First-principles data

Formula; Symmetry; Theory; Remark; Mixing energy relative to La2Zr2O7 and Lu2Zr2O7 in the Fd-3m structure [meV atom⁻¹]
LaLu3Zr4O14; R-3m, #166; SevenNet-l3i5 (machine-learned potential); doubtful: the cell and its end members may not have kept one structure; 8.346